DFT results

With PET-OMat-S (machine-learned potential), we obtain for the (100) surface of orthorhombic Co4Pd3 in #71 (3.9 Å slab) a surface formation energy of 1.89 J/m².
With rVV10, we obtain for a neutral missing selenium atom (VSe) (site 4 of 7) in trigonal ordered PtS0.25Se1.75 in #156 (supercell size: 36 atoms, reference: pure elements) an E_f of 1.67 eV.